## Pd6Cs3S8 [Amm2]
r2SCAN results
highest magnetic moment on any atom: 0.12 μ_B
μ_0M_s: 0.02 T
absolute spin polarisation at the Fermi level: 83 %
energy gain of the FM state over the most stable alternative spin configuration: 6 meV per magnetic atom

## NdNaS2 [R-3m]
r2SCAN results
atomic volume: 24.5 Å3/atom

## HBO2 [Cmc21]
r2SCAN+rVV10 results
magnetization M: 0.00 Bohr magnetons per atom

## FeNiAgF6 [P42/mmc]
r2SCAN+U results
ΔEf: -2.17 eV atom⁻¹

## nitronium nitrate (N2O5)
r2SCAN+rVV10 results
shear modulus G: 11 GPa
elastic modulus (E): 30 GPa

## CrAlLa2O6 [Fm-3m]
r2SCAN results
shear modulus G: 130 GPa
elastic modulus (E): 322 GPa

## CuP2O6 [C2/c]
r2SCAN results
D_calc: 3.61 g cm⁻³
energy relative to the most stable decomposition products: 14 meV/atom
cohesive energy per atom: 5.04 eV atom⁻¹

## NiLiB [P6222]
r2SCAN results
ΔEf: -0.27 eV atom⁻¹

## Tm2S3 [Fddd]
HSE06 results
remark: 4f levels left out
computed minimum vertical gap between the valence and conduction bands: 2.74 eV

## TlInSe2 [I-4m2]
HSEsol results
ΔEf: -0.57 eV atom⁻¹

## zinc blende LiBr
r2SCAN+rVV10 results
ΔEf: -1.72 eV atom⁻¹
lab value: LiBr (NaCl type, Fm-3m): formation enthalpy = -83.9 kcal/mol, or -1.82 eV/atom (298 K)

## Ir3Hf3Ge2Sb [P-62m]
r2SCAN results
magnetization M: 0.00 Bohr magnetons per atom

## Bi2TlNa3 [I41/amd]
r2SCAN results
ΔEf: -0.35 eV atom⁻¹

## GdCmO3 [P3m1]
r2SCAN results
D_calc: 10.28 g cm⁻³
energy relative to the most stable decomposition products: 22 meV/atom
cohesive energy per atom: 6.85 eV atom⁻¹

## Be2Ni3Mn [P4/mmm], double counting: fixed, kelvin: 600
PBEsol+DMFT at 600 K with a fixed double counting, paramagnetic results
energy gap from paramagnetic DMFT: 0.0 eV
largest long-lived local moment of the paramagnet along a single axis from dynamical mean-field theory: 3.3 μ_B
max. local √⟨m_z²⟩ (DMFT): 3.52 μ_B

## TaTl3Se4 [I-43m], element: Tl
a learned potential, harmonic, on a structure that the potential relaxed and DFT didn't results
lowest zone-center optical phonon frequency (MLIP, imaginary shown as negative): 28 cm-1
highest Γ-point phonon frequency without LO-TO splitting (machine-learning potential): 276 cm-1
lowest phonon frequency at cell-doubling wavevectors from a machine-learning potential (negative if imaginary): 11 cm-1
imaginary soft-mode frequency from an ML potential (most negative value, 0 if none): 0 cm-1
highest phonon frequency from a machine-learned interatomic potential: 286 cm-1
average phonon frequency from a machine-learning interatomic potential: 96 cm-1